Calculated properties

compound & symmetry & functional & second-order elastic constant C$_{44}$ [GPa] & Poisson's ratio (Voigt–Reuss–Hill average) & speed of sound (longitudinal, polycrystalline) [km/s] & isotropic aggregate V$_{S}$ [km/s] & Debye temperature from elastic constants [K] \\
\hline
Zn$_{5}$Sc & P6/mmm, hexagonal & MACE-MPA-0 (machine-learned potential) & 57.33 & 0.230 & 4.822 & 2.857 & 374.1 \\